DFT results

compound; case; method; remark; result
thermal ALD of Ru on Ru(0001) from Ru(acac)3, then B2H6; doses: 10 Pa for 2 s then 100 Pa for 10 s, with 5 s purges, acac: acetylacetonate; a mean-field microkinetic model on rev-vdW-DF2 (worse than guessing on published processes); "this model missed its lab check; the model has no sink for the precursor's carbon, so any that stays limits growth; no growth of Ru, with solid B favoured; that may be false, as this functional puts deposition too far uphill; not yet steady"; net Ru growth per cycle (100 °C) 0.00 atoms/nm²
thermal ALD growth of RuSi by alternating exposure of Ru/Si-terminated CsCl-type RuSi(110) to RuF5 and then SiH3N(CH3)2; doses: 10 Pa for 2 s then 100 Pa for 10 s, with 5 s purges; a mean-field microkinetic model on RPBE//rev-vdW-DF2 (worse than guessing on published processes); "this model missed its lab check; some by-products' volatility is assumed; saturation is unsure, as dense layers rebuild the surface; no growth of RuSi, with solid C favoured; that may be false, as this functional puts deposition too far uphill; the amount may depend on the film's assumed reach; not yet steady; a gap in growth may be false, as a full layer can jam in the model"; "net Ru growth per cycle (300 °C) 0.00 atoms/nm²; net Si growth per cycle (300 °C) 0.00 atoms/nm²; net Ru growth per cycle (400 °C) 0.023 atoms/nm²; net Si growth per cycle (400 °C) 0.035 atoms/nm²"